Computed values

| Crystal | Space group | Case | Theory | Remark | Valence band maximum below the vacuum level [eV] |
|---|---|---|---|---|---|
| Hf7ZrO16 | I-4m2 | (001) surface, ending in 4 O over Hf3Zr, from the bulk band edges | HSE06 | - | 9.03 |
| BiS2 | C2/m, monoclinic | (3 1 1) slab, top layer S, then S and Bi, from the bulk band edges | HSE06 | - | 5.87 |
| NaYTiO4 | Pbcm, orthorhombic | (2 1 1) slab, top layer Na2O, then 2 O, from the bulk band edges | r2SCAN | - | 6.26 |
| DyPtSb | F-43m | (100) surface, ending in Pt over DySb, from the bulk band edges | r2SCAN | 4f levels left out | 4.21 |
| TmP5 | P21/m, monoclinic | (1 0 -2) slab, top layer half a plane of P, then TmP2, from the bulk band edges | HSE06 | 4f levels left out | 5.52 |
| Ba3NiNb2O9 | P-3m1, trigonal | (10-11) slab, top layer half a plane of NiO2, then BaO, from the bulk band edges | r2SCAN+U | - | 5.58 |
| MgMnSe2 | P-4m2, tetragonal | (0 0 1) slab, top layer half a plane of Mg, then Se, from the bulk band edges | HSE06 | - | 7.90 |
| ordered Mg0.5Zn0.5S | Pna21, orthorhombic | (0 1 0) slab, top layer MgZnS2, then MgZnS2, pattern: 2 of 2 that end so, from the bulk band edges | HSE06 | - | 6.97 |
| TlTmS2 | R-3m, rhombohedral | (10-14) slab, top layer S, then TlTm, from the bulk band edges | HSE06 | 4f levels left out | 4.47 |
| SbN2F5 | Immm, orthorhombic | (0 1 1) slab, top layer F, then F and SbF, from the bulk band edges | HSE06 | - | 11.99 |
| T′-La2CuO4 | I4/mmm | (001) surface, ending in half a plane of CuO2 over La, from the bulk band edges | r2SCAN | - | 6.05 |
| TiNbSbO6 | P-1 | (01-1) surface, ending in O (out of NbO) over O, O, Nb (out of NbO) and Sb, from the bulk band edges | HSE06 | - | 8.07 |